r²SCAN-D4//ωB97X-D3(BJ) predicts that gaseous CrH2 (name: chromium dihydride) (remark: not checked against measurements) has a vertical ionization energy of 8.81 eV, an adiabatic ionization potential with rearrangement of the cation of 6.70 eV, an electron affinity at the fixed neutral geometry of 0.63 eV, an AEA of 1.27 eV and an anion VDE of 1.98 eV. LAK + Boltzmann transport with a constant mean free path predicts that La5Ni2Al3 [Cmcm] (structure optimized with r2SCAN, axes chosen so that a > c > b) (remark: the same calculation in r2SCAN missed its lab check; the mean Hall coefficient's sign depends on the scattering that is assumed) has an ordinary Hall effect (OHE) coefficient in a weak a-axis magnetic field at 295 K (negative for electrons) of 5.53 ×10⁻¹⁰ m³/C, a low-field ordinary Hall constant at 295 K for a field applied along the b direction (positive if hole-like) of -1.14 ×10⁻¹⁰ m³/C, a R_H (ordinary, B → 0, B ∥ c, T = 295 K, negative if electron-like) of 3.63 ×10⁻¹⁰ m³/C and an ordinary R_H at 295 K (low-field limit, directional average, negative if electron-like) of 2.67 ×10⁻¹⁰ m³/C.